Calculated properties

Crystal, Theory, Remark, Result
Li3PO4(101) [Pnma]/NbBO4(100) [I41/amd], r2SCAN+rVV10 with HSE06 band edges, -, valence-band edge of Li3PO4 above that of NbBO4 -0.09 eV; conduction-band edge of Li3PO4 above that of NbBO4 3.58 eV
ErAs/AlGaSb2(001) contact, r2SCAN, -, interfacial energy σ 0.75 J m-2
PtTeSe on MoSTe, HSE06 with r2SCAN's spin-orbit shift, "unreliable, as it has next to no gap", calculated band gap of MoSTe 1.490 eV; calculated band gap of PtTeSe 1.131 eV
CdSnP2(110) [I-42d]/AlF3(10-14) [R-3c], r2SCAN+rVV10 with HSE06 band edges, -, valence-band edge of CdSnP2 above that of AlF3 6.28 eV; conduction-band edge of CdSnP2 above that of AlF3 -3.26 eV
Pm-3m HfIr3(100) on R-3m Ba2NF(10-14), r2SCAN+rVV10, this method failed a lab check: work of separation, W_sep 2.38 J m-2
TiAl3(001) [I4/mmm]/Bi2GeO5(100) [Cmc21], r2SCAN+rVV10, this method failed a lab check: work of separation, W_sep 3.47 J m-2
DyNiSb(110) [F-43m]/YScO3(100) [Pnma], r2SCAN+rVV10 with HSE06 band edges, 4f levels left out, valence-band edge of DyNiSb above that of YScO3 3.77 eV; conduction-band edge of DyNiSb above that of YScO3 -2.10 eV
SnSe/SnSe2 bilayer, r2SCAN+rVV10 with HSE06 band edges, "unreliable, as it has next to no gap; this method failed a lab check: barrier for holes", valence-band edge of SnSe2 above that of SnSe -1.274 eV
CdTe(100) [F-43m]/Al2O3(100) [C2/m], r2SCAN+rVV10 with HSE06 band edges, -, valence-band edge of CdTe above that of Al2O3 3.37 eV; conduction-band edge of CdTe above that of Al2O3 -1.98 eV
a-ZrO2 covered by FeNi, r2SCAN, a learned potential made the glass, work function of the metal surface exposed by separating the interface 4.300 eV; work of adhesion W_ad for rigid separation 1.936 J m-2
Na3As(0001) [P63/mmc]/Ba2Bi2O5(10-1) [P21/c], r2SCAN+rVV10, -, W_sep 0.72 J m-2; shortest nearest-neighbor distance across the interface 2.22 Å; interface dipole Δ 0.47 eV
PdGa5 on GaSb(001), r2SCAN, -, interfacial energy σ 0.39 J m-2
Cd(0001) deposited on Al2O3(01−12) (corundum type), r2SCAN+rVV10 with HSE06 band edges, -, n-SBH 3.55 eV
"a-ZrO2 covered by largely disordered Ba3Zr, interfacial oxygen 7 nm⁻²", r2SCAN with HSE06 band edges, a learned potential made the glass; doubtful, p-SBH 4.372 eV
ScPt(111) [Pm-3m]/ThCu2P2(0001) [P-3m1], r2SCAN+rVV10, this method failed a lab check: work of separation, W_sep 2.00 J m-2
"Sr0.5Pb0.5SnO3/LaAl0.5Sc0.5O3 heterostructure, (001) orientation, at the in-plane lattice constant of GdScO3", a dielectric-dependent hybrid + SOC, -, valence-band edge of Sr0.5Pb0.5SnO3 above that of LaAl0.5Sc0.5O3 0.419 eV; calculated band gap of Sr0.5Pb0.5SnO3 3.392 eV; calculated band gap of LaAl0.5Sc0.5O3 6.295 eV